{"formula": "clean (111) facet of Cu", "case": "1-octanethiol adsorbed, 1.48 nm² cell", "xc": "r²SCAN+rVV10", "minimum S(molecule)–Cu(surface) distance [Å]": 2.34, "net Bader charge of the adsorbed molecule [e]": 0.02}